Simulation summary

Ag4Cu4Ru [I4/mmm, No. 139] was studied in DFT-HSE06, where its near-Fermi-level density of states (DOS, window half-width ≈ 0.2 eV) equals 0.307 states/eV per atom, its spin polarization P close to the Fermi level equals -29.18 % and its max. atomic spin moment m_s equals 1.693 Bohr magnetons.

YNi4Cd [F-43m] (+1% biaxial strain in the (001) plane) was studied in DFT-PBEsol, where its near-Fermi-level density of states (DOS, window half-width ≈ 0.2 eV) equals 0.760 states/eV per atom, its strain-induced change in total energy equals 1.792 meV per atom and its average in-plane stress (tensile positive) equals 2.221 GPa.

Within DFT-r2SCAN, PbW3 [Pm-3n, No. 223] (+1.5% biaxial strain in (111), no Poisson relaxation) is found to have a near-Fermi-level density of states (DOS, window half-width ≈ 0.2 eV) of 0.596 states/eV per atom, a strain-induced change in total energy of 12.35 meV per atom and an average in-plane stress (tensile positive) of 7.358 GPa.

Within DFT-r2SCAN, PdMo [Pmma, No. 51] (+4.5% biaxial strain in (100), no Poisson relaxation) is found to have a near-Fermi-level density of states (DOS, window half-width ≈ 0.2 eV) of 0.832 states/eV per atom, a mean Fermi speed of 3.561 10⁵ m/s, a strain-induced change in total energy of 90.87 meV per atom and an average in-plane stress (tensile positive) of 18.85 GPa.

Ga2CuTi6 [P-62m, No. 189] was studied in DFT-PBEsol, where its near-Fermi-level density of states (DOS, window half-width ≈ 0.2 eV) equals 1.096 states/eV per atom.

Within DFT (LDA), Ga2Mn2Si [P-3m1, No. 164] is found to have a near-Fermi-level density of states (DOS, window half-width ≈ 0.2 eV) of 0.746 states/eV per atom, a spin polarization P close to the Fermi level of 6.73 %, a max. atomic spin moment m_s of 1.419 Bohr magnetons, a magnetocrystalline anisotropy energy (positive for an easy axis) of 0.100 meV per atom, a magnetocrystalline anisotropy energy density (positive for an easy axis) of 1.202 MJ/m³ and a m_L (most magnetic element) of 0.029 Bohr magnetons.

Within r2SCAN+D3(BJ), O (oxygen) [I4/mmm, No. 139] (under 6 GPa pressure) is found to have a near-Fermi-level density of states (DOS, window half-width ≈ 0.2 eV) of 0.345 states/eV per atom and a mean Fermi speed of 6.152 10⁵ m/s.

Within DFT-PBEsol, Co2WY2 [Immm, No. 71] is found to have a near-Fermi-level density of states (DOS, window half-width ≈ 0.2 eV) of 0.873 states/eV per atom.

Bi2Se3 (bismuth selenide) [R-3m, No. 166] was studied in DFT-PBEsol (remark: doubtful: the average over energy may be far from the value at the Fermi level itself, and can even change the other way), where its near-Fermi-level density of states (DOS, window half-width ≈ 0.2 eV) equals 0.244 states/eV per atom.

Within PBEsol+SOC, Al2CrNb3Si2 [P3m1, No. 156] is found to have a near-Fermi-level density of states (DOS, window half-width ≈ 0.2 eV) of 0.639 states/eV per atom.

Within rev-vdW-DF2, IrAgCu2Al4 [P3m1] (+1.6% uniaxial strain along [0001], other dimensions held) is found to have a near-Fermi-level density of states (DOS, window half-width ≈ 0.2 eV) of 0.237 states/eV per atom.

Within DFT-PBEsol, Cu5Ag4Co [P3m1, No. 156] (remark: doubtful) is found to have a near-Fermi-level density of states (DOS, window half-width ≈ 0.2 eV) of 0.455 states/eV per atom.